Simulation summary

When NaCuMnSe2 (space group P3m1, #156) is calculated with SCAN (remark: doubtful: it includes the strain energy of another functional's geometry), the enthalpy of formation is -0.76 eV atom⁻¹.